| Crystal | Space group | System | Functional | E_vac − EF [eV] |
|---|---|---|---|---|
| Ca3IrN | #63 | (130) facet | r²SCAN | 2.63 |